DFT results

r²SCAN gives a neutral palladium antisite on the cadmium site (Pd$_{Cd}$) in tetragonal CdPd$_5$P [P4/mmm, no. 123] (calculated in a cell of 28 atoms) a mean outward shift of the defect site's first shell of neighbours of -0.029 Å and a largest shift of a host atom of 0.038 Å.
HSE predicts that monoclinic MoLaN$_3$ [P2$_1$/m, no. 11] has a volume of 17 Å³/atom.